r2SCAN predicts that tetragonal PrNi2Ge2 (No. 139) has a D(E) averaged from about 0.4 eV below to about 0.4 eV above E_F of 1.494 states/eV per atom, a spin polarization around the Fermi energy of 43.56 % and a maximum local spin moment of 2.119 Bohr magnetons.
PBEsol gives an ultrathin sheet of NiNb2S4Se2 a D(E) averaged from about 0.4 eV below to about 0.4 eV above E_F of 0.203 states/eV per atom.
GFN1-xTB (tight binding) predicts that a Sb_{Se} center (site 5 of 6) in monoclinic TaW3S2Se6 (No. 6) (1 of 12 replaced) has a D(E) averaged from about 0.4 eV below to about 0.4 eV above E_F of 0.475 states/eV per atom.
PBEsol gives a neutral Zr vacancy (14-fold site) in Zr3Pd5 (P4/mmm) (32-atom cell) a D(E) averaged from about 0.4 eV below to about 0.4 eV above E_F of 0.603 states/eV per atom.
r2SCAN+SOC gives a neutral Ge-on-Ti antisite (14-fold site) in Ti5GeSi2 (Fmmm) (32-atom cell) a D(E) averaged from about 0.4 eV below to about 0.4 eV above E_F of 0.857 states/eV per atom.
HSE06 predicts that monoclinic Ir2Pt2Ni3 (No. 12) has a D(E) averaged from about 0.4 eV below to about 0.4 eV above E_F of 0.459 states/eV per atom, a spin polarization around the Fermi energy of -6.32 % and a maximum local spin moment of 1.323 Bohr magnetons.
PBEsol gives SnTe2 (Pa-3) (remark: doubtful: the average over energy may be far from the value at the Fermi level itself, and can even change the other way) a D(E) averaged from about 0.4 eV below to about 0.4 eV above E_F of 0.507 states/eV per atom.
HISS predicts that a C_{N} center in hexagonal nickel nitride (No. 182) (1 of 6 replaced) has a D(E) averaged from about 0.4 eV below to about 0.4 eV above E_F of 0.362 states/eV per atom.
HISS predicts that Si3CSn2 (Cm) has a D(E) averaged from about 0.4 eV below to about 0.4 eV above E_F of 0.020 states/eV per atom.
r2SCAN+SOC gives a W_{Ta} center in tetragonal TaMo3 (No. 129) (1 of 8 replaced) a D(E) averaged from about 0.4 eV below to about 0.4 eV above E_F of 0.455 states/eV per atom.
MS-B86bl gives Sr2Ca2MgAg (P-1) a D(E) averaged from about 0.4 eV below to about 0.4 eV above E_F of 0.929 states/eV per atom.
r2SCAN predicts that an Au_{Ir} center in tetragonal IrCo5Ni (No. 107) (1 of 5 replaced) has a D(E) averaged from about 0.4 eV below to about 0.4 eV above E_F of 0.908 states/eV per atom, a spin polarization around the Fermi energy of -56.87 %, a total spin moment m_s of the cell of 52.76 Bohr magnetons and a maximum local spin moment of 2.011 Bohr magnetons.
r2SCAN+rVV10 gives a Ti_{Zr} center (site 2 of 3) in trigonal ordered Hf0.5Zr0.5C (No. 156) (1 of 9 replaced) a D(E) averaged from about 0.4 eV below to about 0.4 eV above E_F of 0.132 states/eV per atom.
r2SCAN predicts that NbCr2 (I41/amd) has a D(E) averaged from about 0.4 eV below to about 0.4 eV above E_F of 1.033 states/eV per atom.
r2SCAN+SOC predicts that La substituting for Y (next to 3 As and 3 Bi) in Y6As2SbBi3 (P-1) (1 in 18) has a D(E) averaged from about 0.4 eV below to about 0.4 eV above E_F of 0.163 states/eV per atom.
HSE06 gives Ca substituting for Mg in MgSc3Ir2 (P4/mmm) (1 in 4) a D(E) averaged from about 0.4 eV below to about 0.4 eV above E_F of 0.353 states/eV per atom.
LDA predicts that rhombohedral Sc2MoAl3 (No. 166) has a D(E) averaged from about 0.4 eV below to about 0.4 eV above E_F of 0.740 states/eV per atom.
r2SCAN gives a V_{Si}⁰ center in hexagonal ZrPtSi (No. 186) (cell size N_atoms = 36) a D(E) averaged from about 0.4 eV below to about 0.4 eV above E_F of 0.297 states/eV per atom.
PBEsol predicts that an Y_{Ni}⁰ center (site 2 of 4) in monoclinic Y3Ni8Ag (No. 8) (cell size N_atoms = 36) (remark: doubtful: it relaxed to a cell whose proportions differ from the given one's by over 8%) has a D(E) averaged from about 0.4 eV below to about 0.4 eV above E_F of 0.765 states/eV per atom.
r2SCAN predicts that a H_{O} center in cubic Sc3SnO (No. 221) (1 of 8 replaced) has a D(E) averaged from about 0.4 eV below to about 0.4 eV above E_F of 0.851 states/eV per atom.
HISS gives BaPdGe (P213) a D(E) averaged from about 0.4 eV below to about 0.4 eV above E_F of 0.242 states/eV per atom.
PBEsol predicts that a B_{C} center (site 7 of 8) in monoclinic W3Si5C8 (No. 6) (1 of 16 replaced) has a D(E) averaged from about 0.4 eV below to about 0.4 eV above E_F of 0.383 states/eV per atom.
LDA predicts that a P_{Se} center in tetragonal Ti5Se4 (No. 87) (1 of 12 replaced) has a D(E) averaged from about 0.4 eV below to about 0.4 eV above E_F of 0.826 states/eV per atom.
PBEsol gives tetragonal ordered BaIn2.5Al1.5 (No. 115) a D(E) averaged from about 0.4 eV below to about 0.4 eV above E_F of 0.297 states/eV per atom.